Simulation summary

A Ga atom (bonded to 4 O; 3.22 Å from the defect) at an O vacancy holding one H (charge +1; as H on metal; the missing O was bonded to 1 In, 1 Ga and 2 Zn; nearest metals Ga at 1.9 Å, Zn at 2.0 Å, In at 2.1 Å, Zn at 2.6 Å and Ga at 3.5 Å) in a-InGaZnO4 (cooling rate 270 K/ps) was studied in HSE06 on r²SCAN geometries (remark: such values missed their lab check; a learned potential made the glass; the sign means little, as η is near 1), where its quadrupole coupling C_Q of ⁷¹Ga equals -21.1 MHz.